DFT results

We ran optB86b-vdW on C40 tantalum digermanide and found that its magnetic moment per atom is 0.00 Bohr magnetons per atom.